DFT results

[HSE06 on r2SCAN geometries] amorphous In-Ga-Zn oxide (In:Ga:Zn = 2:2:1), In atom (bonded to 6 O; 3.92 Å from the defect) at interstitial H (charge -1; as H on metal; nearest metals Zn at 1.9 Å, In at 1.9 Å, In at 2.1 Å, In at 3.2 Å and In at 3.3 Å) (remark: such values missed their lab check, which had only other elements; a learned potential made the glass; usually not the lowest form at this charge): indium-115 quadrupolar coupling C_Q = -229 MHz